DFT results

| compound | symmetry | case | functional | remark | result |
|---|---|---|---|---|---|
| Ag3Au7 | C2/m | - | r2SCAN | - | lattice constant a 14.94 Å; lattice constant b 4.039 Å; lattice constant c 5.886 Å; β of the conventional cell 101.0 ° |
| ordered Ta0.25Nb0.75NiSi | Pm | - | PBEsol | - | formation energy -0.79 eV/atom |
| Zr5BSn3 | P6_3/mcm | neutral Sn vacancy defect (v_Sn), 36-atom supercell, elemental reference states | r²SCAN+SOC | - | formation energy 3.68 eV |
| Ta2W | Cmcm | (001) surface, 9.2 Å film | HISS | - | calculated band gap 0.00 eV |
| Ni2PdCo | P-6m2 | - | BEEF-vdW | - | density of states within about 0.2 eV of the Fermi level 1.269 states/eV per atom; mean Fermi velocity 2.688 10⁵ m/s; spin polarisation near the Fermi level -72.94 %; largest spin moment on one atom 1.795 μB |
| MnMg3N3 | P-3 | - | PBEsol+SOC | - | largest spin moment on one atom 1.656 μB; largest orbital moment on one atom, in size 0.000 μB |
| Ni2VSi3 | P-4m2 | neutral Si vacancy defect (Va_Si) (site 3 of 3), 24-atom supercell, elemental reference states | PBEsol | - | formation energy 2.52 eV |
| La2CoZnBi | P4/mmm | Mg substituting for Zn, 1 in 6 | PBEsol | - | density of states within about 0.4 eV of the Fermi level 0.453 states/eV per atom |
| wurtzite-stannite HgCu2SiSe4 | - | Si-site Fe (Fe_Si), 1 of 4 replaced | r2SCAN | - | net spin moment of the cell 4.001 μB; largest spin moment on one atom 3.497 μB |
| Ni2PtSi4 | R-3m | (11-20)-oriented surface, 3.7-Å-thick slab | SCAN+rVV10 | doubtful | density of states within about 0.2 eV of the Fermi level 0.636 states/eV per atom |
| PtCo2Fe | P4mm | (110)-oriented surface, 3.7-Å-thick slab | HSE06 | doubtful: it includes the strain energy of another functional's geometry | surface energy 1.89 J/m2 |
| AgSrBa2 | R3m | - | PET-MAD-S 1.6 (machine-learned potential) | - | shear modulus (Hill average) 5.34 GPa; Young's modulus (Hill average) 13.78 GPa; elastic constant C11 18.15 GPa; elastic constant C12 4.78 GPa; elastic constant C13 8.08 GPa; elastic constant C33 21.44 GPa |
| Zn2Pt7Ca3 | C2/m | neutral Zn vacancy defect (v_Zn), 36-atom supercell, elemental reference states | PBEsol | - | formation energy 1.64 eV |
| NbW2TiO8 | Cmm2 | - | BEEF-vdW | - | density of states within about 0.4 eV of the Fermi level 0.348 states/eV per atom |
| Sn5SSe4 | C2/m | (100) surface, 12.1 Å film | HSE06 | - | ionization potential 5.06 eV |
| ordered Sr1.5Ca2.5NiS6 | R32 | - | PET-OMat-S (machine-learned potential) | - | volume 22.2 Å³/atom |
| L12 PtAu3 | Pm-3m | - | MACE-MPA-0 (machine-learned potential) | - | volume 17.4 Å³/atom |
| ordered MgAl0.5Ga1.5Te4 | C2 | - | HSE06 | - | formation energy -0.63 eV/atom |
| Ir2Co8NiPt | C2 | - | PBEsol | - | density 13.30 g/cm³; mean distance to the nearest neighbour 2.477 Å; lattice constant a 8.392 Å; lattice constant b 7.622 Å; lattice constant c 4.400 Å; β of the conventional cell 100.1 ° |
| LiTbSe2 | R-3m | (11-20) surface, 4.0 Å film | HISS | - | electron affinity 2.45 eV |
| PdPtZr6 | I4/mmm | (100)-oriented surface, 9.3-Å-thick slab | HSE12s | doubtful: it includes the strain energy of another functional's geometry | surface energy 1.64 J/m2 |
| Li2SrO2 | P-3m1 | - | LDA | - | elastic constant C44 70.68 GPa; Poisson's ratio (Hill average) 0.233; longitudinal speed of sound in a polycrystal 6.671 km/s; transverse speed of sound in a polycrystal 3.936 km/s; elastic Debye temperature 574.6 K |
| SnSrO3 | Cmcm | (110)-oriented surface, 9.2-Å-thick slab | HSE06 | - | surface energy 1.08 J/m2 |
| ZrGe5N8 | I-4 | neutral Ge vacancy defect (v_Ge) (site 2 of 2), 28-atom supercell, elemental reference states | r²SCAN+D3(BJ) | doubtful: it includes the strain energy of another functional's geometry | formation energy 6.39 eV |
| MoSTe | - | Mo-site W (W_Mo) (8-fold site) in a sheet, 1 of 12 replaced | PBEsol | - | electron affinity 3.94 eV |
| AgAu4Pt | Cmc2_1 | (110)-oriented surface, 8.4-Å-thick slab | PET-OMAD-S (machine-learned potential) | - | surface energy 1.26 J/m2 |
| InAgS2O8 | C2/m | - | HSE06 | doubtful | hole mass (harmonic mean over directions) 3.813 m_e |
| Fe2PtNi | I4/mmm | - | HSE06 | - | magnetic moment 1.87 μB/atom |
| SrGeF6 | R-3m | (11-20)-oriented surface, 10.7-Å-thick slab | PET-MAD-S 1.6 (machine-learned potential) | - | surface energy 0.29 J/m2 |
| Sn6Ni4Y | I-42m | (001)-oriented surface, 9.3-Å-thick slab | r²SCAN+rVV10 | - | density of states within about 0.2 eV of the Fermi level 0.553 states/eV per atom |
| TiHf5CN5 | Pm | neutral antisite C on the N sublattice (C_N) (site 4 of 5), 24-atom supercell, elemental reference states | r²SCAN-L | doubtful: it includes the strain energy of another functional's geometry | formation energy 1.20 eV |
| tetragonal perovskite ZrSrO3 | - | - | HSE06+BSE | - | binding energy of the lowest direct exciton 0.557 eV; refractive index at 589 nm with excitons 2.182 |